Calculated properties

crystal; symmetry; functional; result
Nb2Co5Ir; Amm2; DFT (r2SCAN); calculated SOC-corrected band gap 0.00 eV
AgPdZr2F11; C2/m; GW (G0W0 from r²SCAN); "calculated Eg (direct) 4.82 eV; Z factor at the valence band edge 0.77; renormalisation factor Z at the conduction-band minimum 0.75"
Ca8ZnSn2; C2/m; DFT (r2SCAN); total ms (with SOC) 1.10 μB per formula unit
Zr3Si; I4/mmm; DFT (r2SCAN); "reflectivity (450 nm) 48 %; reflectivity (550 nm) 52 %; reflectivity (633 nm) 58 %; reflectivity (650 nm) 58 %"
MgPt6Al5; C2/m; DFT (r2SCAN); "minimum Pt–Al interatomic distance 2.60 Å; minimum Mg–Pt interatomic distance 2.77 Å"
C9H24Ga2N2; P2/c; r²SCAN+rVV10; "average Bader charge of N -1.12 e; average Bader charge of H 0.01 e; average Bader charge of Ga 1.34 e; average Bader charge of C -0.08 e"
NbNi3Se4; P-43m; DFT (r2SCAN); atomic volume 21.0 Å3/atom
TmNi4Cd; F-43m; DFT (r2SCAN); "rigidity modulus 71.1 GPa; tensile modulus 185 GPa; Poisson's coefficient ν 0.30; density ρ 10.4 g/cm^3; hydrostatic bulk modulus 152 GPa; elastic anisotropy (universal index) 0.10"
BaRh6Si4; P-6m2; DFT (r2SCAN); bulk modulus B 187 GPa
NbPd2Pt3; P21/m; DFT (r2SCAN); "minimum Pd–Pt interatomic distance 2.69 Å; minimum Nb–Pd interatomic distance 2.73 Å; minimum Nb–Pt interatomic distance 2.73 Å"
Tl2SnSeS; P21/m; r²SCAN+rVV10; "main component Vzz of the EFG tensor at Sn -12.8 ×10²¹ V/m²; (Vxx − Vyy)/Vzz at the Sn site 0.12; main component Vzz of the EFG tensor at Se -16.1 ×10²¹ V/m²; (Vxx − Vyy)/Vzz at the Se site 0.65; main component Vzz of the EFG tensor at S 6.71 ×10²¹ V/m²; (Vxx − Vyy)/Vzz at the S site 0.13"
YCoAl3; Pnma; DFT (r2SCAN); "plasma energy ħω_p 3.06 eV; Fermi-surface rms average of vF 3.85 ×10⁵ m/s; electrical resistivity times electron MFP 22.2 ×10⁻¹⁶ Ω m²; plasma frequency along the direction where it is lowest 1.93 eV; highest plasma frequency ωp in any direction 4.26 eV; resistivity × MFP along the best axis 12.0 ×10⁻¹⁶ Ω m²"
LaPt3P; I4mm; DFT (r2SCAN); "avg. Bader vol. (La) 19.1 Å³; avg. Bader vol. (Pt) 19.8 Å³; avg. Bader vol. (P) 13.2 Å³"
SrAu4Zn2; I4/mmm; DFT (r2SCAN); "absorptive part of the interband relative permittivity at 0.5 eV 37; absorptive part of the interband relative permittivity at 0.75 eV 29; absorptive part of the interband relative permittivity at 1 eV 33; absorptive part of the interband relative permittivity at 1.25 eV 29; absorptive part of the interband relative permittivity at 1.5 eV 29; absorptive part of the interband relative permittivity at 2 eV 25"
silver tetrachlorogallate; I-4; r²SCAN+rVV10; "rate of change of the band gap with pressure -76.0 meV/GPa; calculated change in band gap per unit volumetric strain 1.00 eV; calculated slope of the minimum direct gap vs. ln(V/V0) 0.95 eV; hydrostatic bulk modulus 13.2 GPa"
Ba2AuBi3; Pmm2; r²SCAN+rVV10; "minimum Au–Bi interatomic distance 2.79 Å; Bi–Bi nearest-neighbor distance 3.13 Å; minimum Ba–Bi interatomic distance 3.66 Å"